Q: What does LC-ωPBE-D3(BJ)/SMD//B3LYP-D4 give for the aqueous cleavage of the Si-N bond of Si(NH2)2-NH in the ring Si(NH2)2NH(SiH2NH)2 (a cluster model of silicon nitride) by water (helped by H3PO4) (3 further explicit waters, etchant at 1 mol/L, associative path) (remark: this method missed its lab check)?
A: The ΔG(TS4) vs. separated reactants (H transfer, 25 °C) is -28.3 kJ mol⁻¹, the G_rel of the 4th intermediate (adduct, 25 °C, separated reactants as reference) is -41.8 kJ mol⁻¹, the Gibbs energy at 25 °C of the fifth transition state, in which the silicon–nitrogen bond breaks, measured from the separate reactants is -24.4 kJ mol⁻¹ and the G(product complex) − G(separated reactants) at 25 °C is -90.5 kJ mol⁻¹.

Task: estimate the r2SCAN-D4//ωB97X-D3(BJ) result for the gas-phase EI fragmentation pathway SiFBr + e⁻ → SiBr + F⁺ + 2e⁻ (remark: not checked against measurements).
Answer: thermochemical threshold Eth(0 K) 23.70 eV

Q: What does HSE06 ΔSCF on r2SCAN+rVV10 geometries give for an F atom (in C2F3O2; bonded to C, and to Zr of the surface) of reacted CF3COOH (split into C2F3O2 (on Zr) and H (on O)) on ZrO₂(1̄11) (monoclinic, hydroxylated, bridging OH at 4.5 nm⁻²) (0.75 nm⁻² coverage) (remark: its lab check passed, but had no case like this; other products may be lower)?
A: The EB(F 1s) (adsorbate-free surface E_vac = 0, calibrated to one experimental line) is 693.18 eV.

Task: estimate the r2SCAN result for an O atom (neighbours In at 2.08 Å (which has 5 O), In at 2.14 Å (5 O), In at 2.20 Å (6 O); 2.54 Å from the defect) at interstitial H (charge -1; as H on metal; nearest metals In at 1.9 Å, In at 1.9 Å, In at 2.4 Å, Zn at 2.7 Å and In at 3.0 Å) in amorphous In-Ga-Zn oxide (In:Ga:Zn = 10:1:1) (remark: such values missed their lab check; a learned potential made the glass; usually not the lowest form at this charge).
Answer: ¹⁷O C_Q 5.12 MHz and asymmetry parameter η of the electric field gradient tensor 0.07

Task: estimate the optB86b-vdW result for the H-WSTe/WSe₂ van der Waals bilayer with AbA CbC stacking (Janus monolayer on top, ordered S-W-Te upward) (registry given bottom first, anions in caps, strained to a shared lattice constant a) (remark: not checked against measurements; sensitive to the choice of valence shells).
Answer: total energy relative to the AbA BaB configuration 12.31 meV per unit cell and distance from the top atomic plane of the lower layer to the bottom atomic plane of the upper layer 3.123 angstrom

Task: estimate the TASK result for interstitial H near the interface of ZrO2/SiO2 on Si(001) (6.5 Å into the Si from interface 1, the upper (001) face of Si against SiO2, bonded to 2 Si at charge +1, bonded to 1 Si at charge -1) (remark: one site in one model; shallow levels aren't counted; its depth differs with its charge).
Answer: most stable defect charge state with the Fermi energy at the top of the silicon valence band 1 e and stable defect charge at the n-type limit of the Si gap (EF = E_CBM) -1 e

Q: What does r2SCAN ΔSCF on r2SCAN+rVV10 geometries give for an O atom (in a molecule with no bond to the surface; bonded to H and C; accepting an H bond from O, donating an H bond to O) of intact adsorbed acetylacetone (enol) on (101) face of alpha-cristobalite SiO₂ carrying 4.9 hydroxyls per square nanometre as single silanols (0.61 nm⁻² coverage) (remark: its lab check passed, but had no case like this)?
A: The EB(O 1s) (adsorbate-free surface E_vac = 0, calibrated to one experimental line) is 539.23 eV, the O 1s relative binding energy (substrate line set to zero) is 1.26 eV, the O 1s initial-state shift vs. the substrate line is 1.32 eV and the O 1s final-state shift vs. the substrate line is -0.06 eV.

Q: What does r2SCAN+rVV10 give for a C atom (in CH3Al; bonded to 3 H and Al) of reacted AlHMe2 (split into CH3Al (on Ir), H (on Ir) and CH3 (on Ir)) on Ir(111) (clean surface) (0.98 nm⁻² coverage) (remark: other products may be lower)?
A: The bonded C–H distance is 1.09 angstrom, the bonded C–Al distance is 1.94 angstrom and the height h above the top non-H atom of the adsorbate-free slab is 3.9 angstrom.

Task: estimate the ωB97M-V//ωB97X-D3(BJ) result for the gas-phase dissociative electron attachment e⁻ + SiMe4 → SiMe3⁻ + CH3 (remark: not checked against measurements).
Answer: thermochemical threshold Eth(0 K) 3.10 eV

Task: estimate the PBE0-D3(BJ)//ωB97X-D3(BJ) result for gaseous WCl4 (name: tungsten tetrachloride) (remark: not checked against measurements).
Answer: IP_vert 8.37 eV, AIE 8.09 eV, vertical electron affinity (VEA) 1.56 eV, EA (adiabatic) 2.12 eV and vertical electron detachment energy of the anion 2.80 eV

Q: What does ωB97X-D3(BJ) give for gaseous SiCl3 (name: silicon trichloride)?
A: The ω_harm (mode 1 of 6, numbered by increasing wavenumber) is 166 1/cm, the ω_harm (mode 2 of 6, numbered by increasing wavenumber) is 166 1/cm, the ω_harm (mode 3 of 6, numbered by increasing wavenumber) is 243 1/cm, the ω_harm (mode 4 of 6, numbered by increasing wavenumber) is 487 1/cm, the ω_harm (mode 5 of 6, numbered by increasing wavenumber) is 601 1/cm and the ω_harm (mode 6 of 6, numbered by increasing wavenumber) is 601 1/cm.

Task: estimate the PBEsol on HSE06 geometries result for a substitutional Au dopant complexed with the H interstitial in Si (charge -1, spin 1/2, about C1 symmetry, nucleus: Si with 4 Si at 2.36 to 2.37 Å, 7.72 Å from the atom with the most spin) (remark: the isotropic part lacks core polarization).
Answer: ²⁹Si isotropic hyperfine coupling constant -25.5 MHz and ²⁹Si anisotropic hyperfine parameter b (with A∥ = a + 2b) -3.91 MHz

Task: estimate the LDA result for Y,F-codoped polar orthorhombic ZrO₂ (Pca2₁) with Y on 12.5% of cation sites and F on 6.25% of anion sites (fully relaxed, one Zr₂₈Y₄O₆₀F₄ SQS, lowest unconstrained polarization switching pathway found for 32 f.u.) (remark: not checked against measurements).
Answer: energy barrier to polarisation reversal, ΔEb 36.7 meV per formula unit

Q: What does HSE06 give for an Al vacancy in AlN (total magnetic moment 3 μB for q = 0 and 2 μB for q = -1) (remark: such values missed their lab check)?
A: The lattice relaxation energy in charge state 0, starting from the relaxed structure of charge state -1 is 0.63 eV, the mean number of phonons emitted (Huang–Rhys factor) on relaxing in charge state 0 from the charge -1 geometry is 10, the energy of the effective phonon mode at charge 0, 1D configuration coordinate for the 0/-1 transition is 52 meV, the lattice relaxation energy in charge state -1, starting from the relaxed structure of charge state 0 is 0.64 eV, the mean number of phonons emitted (Huang–Rhys factor) on relaxing in charge state -1 from the charge 0 geometry is 9.1 and the energy of the effective phonon mode at charge -1, 1D configuration coordinate for the 0/-1 transition is 60 meV.

Task: estimate the r2SCAN+rVV10 result for MoO2Cl2 adsorbed on a full inhibitor layer of bis(dimethylamino)dimethylsilane (bound by SiMe2(NMe2)2 + 2 H* → SiC4H13N* + C2H7N; 2.0 per nm²), less one molecule per cell, on amorphous WO₃ with 4.1 OH/nm² (model of the native oxide on W) (1.46 nm² of surface per supercell) (remark: not checked against measurements; one patch of a glass that a learned potential made).
Answer: molecular adsorption energy, E(surface + molecule) − E(surface) − E(molecule) -1.43 eV

Task: estimate the r2SCAN result for the Ag interstitial in α-Si₃N₄ (remark: this charge state isn't settled).
Answer: silver Bader net charge at a total defect charge of +1 0.56 e, silver Bader net charge at a total defect charge of 0 0.07 e, silver Bader net charge at a total defect charge of -1 -0.27 e and silver Bader net charge at a total defect charge of -4 0.06 e